Calculated properties

- ScAsTe [No. 129], neutral As antisite on the Sc site, supercell size: 24 atoms: HSE12s (remark: doubtful) density of states within about 0.4 eV of the Fermi energy 0.232 states/eV per atom